We ran HSEsol on SnGeSi2O8 [Cmmm] and found that its computed band gap is 4.02 eV.